Computed values

Pu2SOF2 (P-4m2)
functional: DFT-HSE06
remark: doubtful
calculated E_gap: 2.48 eV

CsHgFCl2 (P21/m)
functional: DFT-r2SCAN
calculated E_gap: 2.92 eV